Simulation summary

Formula & Case & Functional & Remark & Fermi contact hyperfine constant of ⁷⁵As [MHz] & ⁷⁵As dipolar hyperfine coupling A$_{dip}$ (A∥ = A$_{iso}$ + 2A_dip) [MHz] \\
\hline
GaAs (gallium arsenide) & V$_{Ga}$–H$_{i}$ pair, charge -1, spin 1/2, about Cs symmetry, nucleus: As with 4 Ga at 2.45 to 2.49 Å, 4.16 Å from the atom with the most spin, mean of 2 alike & HSE06 & probably depends on the cell's size; the isotropic part lacks core polarization; in a test radical the isotropic part was over 25% off the all-electron value & 15.9 & 16.6 \\